Calculated properties

Calculations on the Rh-Cu-Al compound RhCu2Al3 (Fmm2, No. 42) (under 10 GPa) with DFT-PBEsol yield a density of states within about 0.2 eV of the Fermi level of 0.274 states/eV per atom.
With rev-vdW-DF2, we obtain for the iron tantalum selenide FeTaSe4 (P-6m2, No. 187) a density of states within about 0.2 eV of the Fermi level of 0.709 states/eV per atom, a spin polarisation near the Fermi level of -15.68 % and a largest spin moment on one atom of 1.624 μB.
Calculations on PtS2Se2Ti (P2/m, No. 10) (in the SnPtS2Se2 lattice) with PBE+D3(BJ) (remark: doubtful) yield a density of states within about 0.2 eV of the Fermi level of 0.329 states/eV per atom.
With DFT-r2SCAN, we obtain for the Ir-Co-Ni-Al compound IrCo2NiAl4 (P4/mmm, No. 123) a density of states within about 0.2 eV of the Fermi level of 0.323 states/eV per atom, a spin polarisation near the Fermi level of 37.79 % and a largest spin moment on one atom of 0.696 μB.
With DFT-PBE, we obtain for BGa3In (Pm-3m, No. 221) a density of states within about 0.2 eV of the Fermi level of 0.486 states/eV per atom.
Calculations on the palladium thallium arsenide Pd5TlAs (P4/mmm, No. 123) (+2% strain applied along the [100] axis) with DFT-PBE yield a density of states within about 0.2 eV of the Fermi level of 0.166 states/eV per atom.
With DFT-r2SCAN, we obtain for SiSI2 (C2/m) a density of states within about 0.2 eV of the Fermi level of 0.424 states/eV per atom.
With DFT-PBE, we obtain for the hafnium tantalum silicide HfTa3Si4 (Pmm2, No. 25) (under 10 GPa) a density of states within about 0.2 eV of the Fermi level of 0.405 states/eV per atom.